DFT results

Q: What does OFR2 give for IrNb [P4/mmm, tetragonal] (uniaxial strain ∥ [100]: -0.5%)?
A: The density of states within about 0.2 eV of the Fermi level is 0.803 states/eV per atom, the mean Fermi velocity is 6.240 10⁵ m/s, the energy relative to the unstrained cell is 0.528 meV/atom and the uniaxial stress, positive in tension is -1.889 GPa.

Task: estimate the r2SCAN meta-GGA result for Zn4Hg4Se5S3 [P1, triclinic].
Answer: density 6.566 g/cm³, mean distance to the nearest neighbour 2.429 Å, lattice constant a 6.721 Å, lattice constant b 7.119 Å, lattice constant c 8.219 Å and mean distance from S to its 4 nearest neighbours 2.458 Å

Task: estimate the r2SCAN-L result for GaHfCo2 [P4/mmm, tetragonal] (-3% equibiaxial strain in (001)).
Answer: volume 13.1 Å³ per atom

Task: estimate the DFT-LDA result for AuTeH [P-1, triclinic].
Answer: density of states within about 0.2 eV of the Fermi level 0.116 states/eV per atom

Task: estimate the HSE06 hybrid DFT result for AuKS [Cmcm, orthorhombic].
Answer: calculated band gap 2.95 eV

Task: estimate the MACE-MPA-0 (machine-learned potential) result for Cu2Ni3Co [P2/m, monoclinic].
Answer: lowest optical phonon at the zone centre (negative if imaginary) 106.9 cm⁻¹

As measured, unstrained Cu2GeSe3 (Imm2) has a band gap of 0.8 eV.
Task: estimate the HSE12s result for orthorhombic Cu2GeSe3 [Imm2] (+0.5% biaxial strain in the (010) plane) (remark: doubtful).
Answer: calculated smallest direct gap 0.302 eV

Q: What does PET-OMat-S (machine-learned potential) give for Zn3Se2Te [P3m1]?
A: The energy of formation is -0.61 eV per atom.

Q: What does PET-OMat-S (machine-learned potential) give for Al2CoY [Cmcm, orthorhombic]?
A: The volume is 17.7 Å³ per atom.

Q: What does AK13 give for SnCaC4N4S4 [C2, monoclinic] (cell parameters taken from CaPbC4N4S4)?
A: The calculated smallest direct gap is 3.644 eV.

Q: What does PET-OMAD-S (machine-learned potential) give for AuMo7 [P4/mmm, tetragonal]?
A: The energy of formation is 0.15 eV per atom.

Task: estimate the PET-MAD-S 1.6 (machine-learned potential) result for Zn2Rh4HfSi [P4/mmm, tetragonal] (remark: without LO-TO splitting).
Answer: top optical phonon 290 cm⁻¹

Q: What does optB86b-vdW give for AgW2Ta2 [I4/mmm, tetragonal] (cell parameters taken from Ta2W2Ru)?
A: The density of states within about 0.2 eV of the Fermi level is 0.788 states/eV per atom.

Q: What does MACE-MPA-0 (machine-learned potential) give for CdAuRhY [Pmmm, orthorhombic]?
A: The shear modulus (Hill average) is 30.98 GPa, the Young's modulus (Hill average) is 83.93 GPa, the Poisson's ratio (Hill average) is 0.355, the longitudinal speed of sound in a polycrystal is 3.596 km/s, the transverse speed of sound in a polycrystal is 1.707 km/s and the elastic Debye temperature is 212.2 K.

Task: estimate the EAM (force field) result for Ta2MoAu [Fm-3m].
Answer: shear modulus (Hill average) 49.99 GPa, Young's modulus (Hill average) 138.1 GPa, elastic constant C11 231.7 GPa, elastic constant C12 175.2 GPa, elastic constant C44 73.22 GPa and Poisson's ratio (Hill average) 0.381

Task: estimate the r2SCAN+rVV10 result for MoPt2S6 [C2/m].
Answer: density 6.287 g/cm³, mean distance to the nearest neighbour 2.396 Å, lattice constant a 11.41 Å, lattice constant b 3.470 Å, lattice constant c 9.968 Å and β of the conventional cell 114.8 °